First-principles data

3C-SiC [F-43m], B on C's site next to interstitial H, 3C polytype, charge 0, C2v symmetry, atom: the defect's B, with 1 H and 4 Si as neighbours / r²SCAN / ω$_{E}$ (stiffest axis, all other atoms clamped) 978 cm^-1 / single-atom vibrational frequency along the axis of intermediate stiffness with all other atoms frozen 799 cm^-1 / Einstein-oscillator wavenumber ν̃_E for one atom vibrating along its axis of smallest force constant in an otherwise rigid lattice 614 cm^-1
monoclinic HfO2 [P21/c], Ti on Hf's site next to interstitial H, charge 0, C1 symmetry, atom: the defect's H, with 1 O and 1 Ti as neighbours / r²SCAN / ω$_{E}$ (stiffest axis, all other atoms clamped) 3243 cm^-1 / single-atom vibrational frequency along the axis of intermediate stiffness with all other atoms frozen 916 cm^-1 / Einstein-oscillator wavenumber ν̃_E for one atom vibrating along its axis of smallest force constant in an otherwise rigid lattice 832 cm^-1